{"compound": "a Si vacancy near the interface of SiO2 on Si0.75Ge0.25(110) strained to Si", "system": "4.7 Å into the Si0.75Ge0.25 from interface 1, at a site bonded to 1 Ge + 3 Si", "method": "DFT-r2SCAN", "remark": "one site in one model; the same calculation in HSE06 missed its lab check", "spacing of the (q/q−1) and (q+1/q) charge transition levels, U_eff = ε(q/q−1) − ε(q+1/q), at q = 0 [eV]": 0.85, "spacing of the (q/q−1) and (q+1/q) charge transition levels, U_eff = ε(q/q−1) − ε(q+1/q), at q = -1 [eV]": 0.25, "spacing of the (q/q−1) and (q+1/q) charge transition levels, U_eff = ε(q/q−1) − ε(q+1/q), at q = -2 [eV]": 0.44}
{"compound": "amorphous 1:3:2 indium-gallium-zinc oxide", "system": "O atom (bonded to 1 In, 1 Ga and 1 Zn; 3.07 Å from the defect) at interstitial H (charge +1; as a hydroxyl; nearest metals Zn at 2.5 Å, Zn at 2.5 Å, In at 2.6 Å, In at 2.7 Å and In at 2.8 Å)", "method": "HSE06 on r2SCAN geometries", "remark": "such values missed their lab check; a learned potential made the glass", "C_Q(¹⁷O) [MHz]": 4.15}
{"compound": "cubic Co", "space_group": "No. 225", "system": "atomic oxygen adsorbed on the (111) surface, non-reconstructed (332) vicinal, 11.3 Å terraces separated by close-packed type-B steps with triangular microfacets, O occupying fcc step sites 7.3 Å apart along the step, each binding 2 Co on the step edge and 1 in the terrace", "method": "RPBE on rescaled PBEsol geometries", "atomic magnetic moment of oxygen [μB]": 0.2}
{"compound": "diamond (Fd-3m) with Ge on 0.781% of the C sites (1.4×10²¹ cm⁻³)", "system": "periodic array of neutral dopants, at the undoped r2SCAN lattice, no spin-orbit coupling", "method": "TASK on r2SCAN geometries", "remark": "not checked against measurements", "number of free carriers per dopant atom in the host bands": 0.00}
{"compound": "second transition state in the aqueous cleavage of the Ge-N bond of GeF3-NHGe(OH)3 (a cluster model of the oxidised surface of a nitride of Ge) by HF2⁻", "system": "3 further explicit waters, etchant at 1 mol/L, associative path; at this point: 3 H transfers", "method": "B3LYP-D4/C-PCM", "r(Ge–N_leaving) [Å]": 1.822, "absolute value of the imaginary frequency [cm^-1]": 533}
{"compound": "hexagonal NbB2", "space_group": "No. 191", "system": "H interstitial migration, ∥ [001], direction of lowest diffusivity, no quantum tunneling", "method": "r2SCAN + harmonic transition-state theory", "remark": "not checked against measurements; the real crystal is probably full of vacancies, unlike this ideal one; most of the impurity would be trapped at vacancies, so a measured diffusivity would be lower", "common logarithm of the diffusion constant in m² s⁻¹ at 100 °C": -22.0, "common logarithm of the diffusion constant in m² s⁻¹ at 400 °C": -14.8, "common logarithm of the diffusion constant in m² s⁻¹ at 800 °C": -11.4, "diffusion activation energy Q (from the slope of the Arrhenius plot at 400 °C) [eV]": 1.20, "base-10 logarithm of the Arrhenius prefactor for diffusion in m²/s at 400 °C": -5.8}
{"compound": "gallium zinc oxide (amorphous, 1 Ga per 1 Zn)", "system": "Ga atom (bonded to 4 O at 1.81 to 1.89 Å) (the lower in coupling of 2 such), undefected host, quenched structure no. 5", "method": "LAK on r2SCAN geometries", "remark": "such values missed their lab check; a learned potential made the glass", "nuclear quadrupole coupling constant C_Q of ⁷¹Ga [MHz]": -14.6}
{"compound": "CNH* → CN* + H* on Si-terminated HfSi(210) (b < c < a)", "method": "optB88-vdW//rev-vdW-DF2", "remark": "the same calculation in rev-vdW-DF2 missed its lab check", "activation barrier relative to the adsorbed reactant [eV]": 1.00}
{"compound": "amorphous 2:1:2 indium-gallium-zinc oxide", "system": "Zn atom (bonded to 3 O; to 4 O without the defect; 2.31 Å from the defect) at an O vacancy (charge 0; the missing O was bonded to 2 In and 1 Zn; nearest metals In at 1.9 Å, Zn at 2.3 Å, Zn at 2.6 Å, In at 2.7 Å and Zn at 3.2 Å)", "method": "LAK on r2SCAN geometries", "remark": "such values missed their lab check; a learned potential made the glass; it may ionize in a larger cell", "nuclear quadrupole coupling constant C_Q of ⁶⁷Zn [MHz]": 49.3}
{"compound": "N2H4* dissociation to 2 NH2* on the Ru(0001) surface covered with 2.9 CH2CHCH2 per nm²", "system": "1.02 nm² surface supercell", "method": "optB88-vdW//rev-vdW-DF2", "remark": "not checked against measurements", "ΔE of reaction with adsorbates at infinite separation [eV]": -1.95}
{"compound": "hydroxylated α-cristobalite SiO2(101) (single silanols, 4.9 OH/nm²)", "system": "reaction Mg-O-H* + SiCl4 → Mg-O-SiCl3* + HCl (next cycle's ligand exchange; following O-H* + MgCp2 → O-Mg(C5H5)* + CpH and then O-Mg(C5H5)* + H2O → O-Mg(OH)* + CpH; the grafted Mg is bonded to two O and one OH of the surface), 1.63 nm² surface cell", "method": "transition-state theory on HSE06-D3(BJ)//r2SCAN+rVV10", "remark": "r2SCAN+rVV10 missed its lab check on barriers; a higher saddle may lie on the way; the products lie above the transition state; the starting surface has a lower form", "base-10 logarithm of the rate constant (in s⁻¹) for surmounting the barrier from an intermediate at 100 °C": 8.0, "base-10 logarithm of the rate constant (in s⁻¹) for surmounting the barrier from an intermediate at 200 °C": 8.9, "base-10 logarithm of the rate constant (in s⁻¹) for surmounting the barrier from an intermediate at 300 °C": 9.4, "base-10 logarithm of the rate constant (in s⁻¹) for surmounting the barrier from an intermediate at 400 °C": 9.8}
{"compound": "GaAl3P4", "space_group": "P-43m", "system": "Ag on Ga's site, an ordered alloy, in the growth that favours it most, with chemical potentials relative to the elements of 0 eV for Ag and -0.97 eV for Ga", "method": "r2SCAN with HSE06 band edges", "remark": "the defect may not keep this charge in a larger cell; not checked against measurements", "E_form at the VBM (q = +2) [eV]": 2.69}
{"compound": "reaction in which HF2⁻ cleaves the B–O bond of the borosilicate glass model fragment B(OH)2-OSi(OH)3 in an aqueous medium", "system": "2 added explicit waters, c(etchant) = 1 mol/L, along the associative path", "method": "ωB97M-V/C-PCM//B3LYP-D4", "remark": "this method missed its lab check; the change with temperature is unreliable", "log10 of the per-bond transition state theory rate in s⁻¹ at 80 °C in 1 M etchant": 3.4}
{"compound": "fragmentation of surface-bound SiF3N(CH3)2 into N(CH3)2 and SiF3 adsorbates on NiSi(010) (Ni and Si in the terminating layer, unit cell edges b < a < c)", "method": "optB88-vdW//rev-vdW-DF2", "remark": "not checked against measurements", "ΔE of reaction with adsorbates at infinite separation [eV]": -0.69}
{"compound": "the reaction CNH* → CN* + H* on Al-terminated D023-ZrAl3(110)", "method": "optB88-vdW//rev-vdW-DF2", "remark": "the same calculation in rev-vdW-DF2 missed its lab check", "activation barrier relative to the adsorbed reactant [eV]": 0.92}
{"compound": "TS of the protolysis SiH3Br(g) + H2(g) → SiH4(g) + HBr(g)", "system": "singlet PES", "method": "ωB97X-D3(BJ)", "length of the Si-Br bond being cleaved [Å]": 2.68, "Mayer bond order (MBO) of the Si–Br bond being broken": 0.55, "breaking H–H bond length [Å]": 0.89, "H-H Mayer bond order (breaking bond)": 0.48, "bond-forming Si···H distance [Å]": 1.71, "Si–H Mayer bond order (forming bond)": 0.39}
{"compound": "calcium- and tungsten-codoped HfO2, space group Pbcn (No. 60), cation-site fractions 6.25% Ca and 6.25% W", "system": "σ = 0, single SQS configuration, Hf28Ca2W2O64", "method": "DFT-r2SCAN", "remark": "not checked against measurements", "shortest cell edge in the pseudocubic setting [Å]": 4.909, "intermediate pseudo-cubic cell parameter [Å]": 5.233, "largest pseudocubic lattice parameter [Å]": 5.759}
{"compound": "bare α-Al2O3(0001)", "system": "etch step CF3I(g) → CF3 (on 1 O) + I (on 1 Al), with the surface's O-Al and O-Al formed (CF3I breaking its C-I bond), 1.37 nm² cell", "method": "transition-state theory on HSE06-D3(BJ)//r2SCAN+rVV10", "remark": "not checked against measurements; the saddle may be that of another motion", "common logarithm of the rate in s⁻¹ per empty site for crossing the barrier from the gas at 1 Torr and 25 °C": -23.0, "common logarithm of the rate in s⁻¹ per empty site for crossing the barrier from the gas at 1 Torr and 250 °C": -12.5, "common logarithm of the rate in s⁻¹ per empty site for crossing the barrier from the gas at 1 Torr and 600 °C": -6.7, "log₁₀ of the surface reaction rate constant k (s⁻¹) from the adsorbed state at 25 °C": -22.9, "log₁₀ of the surface reaction rate constant k (s⁻¹) from the adsorbed state at 250 °C": -7.6, "log₁₀ of the surface reaction rate constant k (s⁻¹) from the adsorbed state at 600 °C": 0.5}
{"compound": "diamond cubic Si", "space_group": "Fd-3m", "system": "Au on Si's site next to interstitial Cr, net spin 2 μB at charge +1 and 3 μB at charge 0", "method": "DFT-r2SCAN", "remark": "may be a broken-symmetry spin state; such values missed their lab check", "Franck–Condon shift dFC in charge state +1, from the geometry of charge state 0 [eV]": 0.06, "electron–phonon coupling strength (Huang–Rhys factor) in charge state +1, from the geometry of charge state 0": 2.2, "1D effective phonon energy ħΩ, charge +1, +1/0 CCD [meV]": 27, "Franck–Condon shift dFC in charge state 0, from the geometry of charge state +1 [eV]": 0.06, "electron–phonon coupling strength (Huang–Rhys factor) in charge state 0, from the geometry of charge state +1": 2.2, "1D effective phonon energy ħΩ, charge 0, +1/0 CCD [meV]": 28}
{"compound": "the aqueous conversion of [Ca(C2H4O7P2)(H2O)5]²⁻ (pentagonal bipyramidal, singlet, ligand bound by 2 phosphoryl O, protonated at alcohol O) to [Ca(C2H4O7P2)(H2O)4]²⁻ (pentagonal bipyramidal, singlet, ligand bound by 3 phosphoryl O, protonated at alcohol O)", "system": "balanced by liquid water; ligand, in any protonation state: 1-hydroxyethane-1,1-diphosphonate", "method": "PBE0-D3(BJ)/SMD//B3LYP-D4 with no outer waters", "remark": "not checked against measurements", "standard Gibbs energy change at 25 °C [kJ mol⁻¹]": 0.2}
{"compound": "bare Ir(111)", "system": "C atom (bonded to H, O and 2 C; one of 4 alike) of intact adsorbed Ti(OiPr)4, coverage 0.63 per nm²", "method": "RPBE ΔSCF on r2SCAN+rVV10 geometries", "remark": "its lab check passed, but had no case like this", "binding energy of the C 1s photoemission line (zero at the Fermi level, calibrated using one measured line) [eV]": 285.80}
{"compound": "silver interstitial in amorphous W64B20N16", "system": "optimized from starting points in the largest free-volume pockets, avg. over sites", "method": "PBEsol on r2SCAN geometries", "remark": "not checked against measurements; a learned potential made the glass; the glass settled further at some sites", "incorporation energy with respect to bulk Ag [eV]": 1.79}
{"compound": "the gas-phase abstraction Sc(Me-amd)Cp2 + OH → Sc(CH3NC(CH3)NCH2)Cp2 + H2O", "system": "Me-amd: N,N'-dimethylacetamidinate", "method": "ωB97X-D3(BJ)", "d(C-H) for the reacting bond of reactant 1 [Å]": 1.11, "C–H Mayer bond order in the first reactant (reacting bond)": 0.94, "Hirshfeld charge of Sc in the first reactant [e]": 0.42, "Hirshfeld atomic charge of the carbon at the reaction centre in the first reactant [e]": -0.06}
{"compound": "Fe/Pt(100) (single adatom)", "method": "transition-state theory on RPBE with r2SCAN+rVV10's prefactor", "remark": "the same calculation in r2SCAN+rVV10 missed its lab check on barriers", "hopping rate per path in the easiest direction at 25 °C [s⁻¹]": 1e-06, "hopping rate per path in the easiest direction at 100 °C [s⁻¹]": 0.0057, "hopping rate per path in the easiest direction at 250 °C [s⁻¹]": 110, "hopping rate per path in the easiest direction at 400 °C [s⁻¹]": 25000}